Simulation summary

TaVO5 [Pnma] / r2SCAN+U+rVV10 / calculated bandgap energy: 2.58 eV
ThHfO4 [C2/c] / DFT (r2SCAN) / calculated bandgap energy: 5.17 eV
TlGaO2 [I-42d] / r2SCAN+rVV10 / calculated bandgap energy: 2.84 eV
K10H(CH3)(CN2)4 [P-1] / hybrid DFT (HSE06) / calculated bandgap energy: 4.68 eV
N8P4PbSn [R3m] / hybrid DFT (HSE06) / calculated bandgap energy: 3.74 eV
As3Cs3GeLi2 [C2/m] / QSGW / calculated bandgap energy: 2.15 eV
AsSSc [Cmce] / hybrid DFT (HSE06) / calculated bandgap energy: 0.00 eV
La2Pd3S4Sr [I-42d] / HSE06 with spin-orbit coupling / calculated bandgap energy: 2.18 eV